Computed values

Q: What does r²SCAN give for Bi₄P₂Se₃S [Cm, no. 8]?
A: The conduction-band effective mass is 0.22 m_0.

Q: What does r2SCAN+rVV10 give for Ba2Pd3P [Pmm2] (remark: doubtful: it includes the strain energy of another functional's geometry)?
A: The formation enthalpy is -0.8 eV atom⁻¹.

Task: estimate the HSE06 result for BaCuAgSnGe [Imm2, no. 44].
Answer: DOS within ~0.2 eV of EF 0.314 states/eV per atom

Q: What does PET-OMat-S (machine-learned potential) give for KYIn₂Br₆ [R3, no. 146]?
A: The G_Hill is 3.49 GPa, the VRH Young's modulus is 9.51 GPa, the C11 is 18.63 GPa, the C12 is 12.92 GPa, the C13 is 8.68 GPa and the C33 is 11.95 GPa.

Task: estimate the r²SCAN result for CaMgSb [I4/mmm, no. 139].
Answer: DOS within ~0.2 eV of EF 0.206 states/eV per atom, G_Hill 32.32 GPa, VRH Young's modulus 78.70 GPa, C11 87.56 GPa, C12 37.67 GPa and C13 17.15 GPa

Q: What does r²SCAN give for Cd3Hg5S6Se2 [P3m1]?
A: The minimum optical phonon frequency ω_min at the Γ point (imaginary modes negative) is 13.61 1/cm.

Q: What does HSE06 give for HgPb₂Sn₂Te₅ [Imm2, no. 44]?
A: The DOS within ~0.2 eV of EF is 0.166 states/eV per atom.

Q: What does PBEsol give for MgInGaHfO₆ [R3, no. 146]?
A: The formation enthalpy is -2.4 eV atom⁻¹.